DFT results

NaTaTe2 (10-3) [P21/m] was studied in r2SCAN+rVV10, where its vacuum work function equals 2.71 eV.

Within r2SCAN, Ti4Mn4Si7 [I4/mmm] is found to have a ρ of 5.04 g/cm³, an E_hull (compound itself excluded from the hull) of 18 meV/atom, a cohesive energy of the solid of 4.87 eV/atom and a DOS at the Fermi level of 0.53 per eV per atom.

Within r2SCAN, Co8Al7 [I4/mmm] is found to have a formation energy of -0.48 eV/atom.

Within HSE06, Cu4Si4As4SeS3 [Pm] (no spin) is found to have a computed E_gap of 1.21 eV.

Within r2SCAN, Y2Pd5Si2 (112) [P4/mmm] is found to have an E_surf of 1.37 J/m2.

CsK3Sn2Cl8 [P1] was studied in r2SCAN+rVV10, where its ρ equals 3.04 g/cm³ and its cohesive energy of the solid equals 3.35 eV/atom.

Within HSE06, Cu2ZnGeO4 [P2/c] is found to have a computed E_gap of 2.14 eV.

Within RPBE, D8₈ Mn5Si3 (0001) is found to have a ΔE_ads of undissociated NH3 at the RPBE level of -0.84 eV.

Cs5K3BaTi2O9 [P-1] was studied in r2SCAN, where its ρ equals 4.20 g/cm³ and its cohesive energy of the solid equals 4.40 eV/atom.

Within r2SCAN, Y2Os3BeSi4 [P-4m2] is found to have an incompressibility of 160 GPa.

Sc2Hf2ZrSi3 (100) [Cmcm] was studied in r2SCAN, where its E_surf equals 1.94 J/m2.

LiMgMnIn12Ga2As16 [Fmm2] was studied in r2SCAN+rVV10, where its incompressibility equals 57 GPa.

Within the study of a defect in HSE06 (with r2SCAN's lattice and size correction), O vacancy in Ti3Te2O12 [P312] is found to have a HSE06 donor ionization energy of 1.64 eV and a HSE06-calculated depth of the deepest anion vacancy defect level, measured from the nearer of the VBM and CBM of 1.64 eV.

Within r2SCAN+rVV10, Ag4Sn7Se16 [R-3m] is found to have a ρ of 6.08 g/cm³, an E_hull (compound itself excluded from the hull) of 27 meV/atom and a cohesive energy of the solid of 3.32 eV/atom.

Within r2SCAN, LaScGe [P-62m] is found to have a formation energy of -0.79 eV/atom.

Within r2SCAN+rVV10, GaAl3Te6 [P21] is found to have a shear modulus of elasticity of 10 GPa and a modulus of elasticity of 26 GPa.